DFT results

When Al2AsSb [P-4m2] is calculated with RPBE, the elastic constant C33 is 85.19 GPa, the elastic constant C44 is 41.61 GPa, the Poisson's ratio (Hill average) is 0.243, the Vickers hardness (empirical estimate) is 5.028 GPa, the longitudinal speed of sound in a polycrystal is 5.077 km/s and the transverse speed of sound in a polycrystal is 2.958 km/s. When Au2GeMgS4 [I-42m] is calculated with MACE-MPA-0 (machine-learned potential) (remark: without LO-TO splitting), the highest zone-center phonon is 299 cm⁻¹. When GeO2 [P6_222] (on the lattice of TiO2) is calculated with HSEsol, the theoretical band gap is 3.21 eV. When unstrained GeO2 (rutile, P42/mnm) is measured, the band gap is 4.68 eV. When CuRh [Pmma] is calculated with LDA (remark: doubtful: it includes the strain energy of another functional's geometry), the energy relative to the P-6m2 order is 30.12 meV/atom.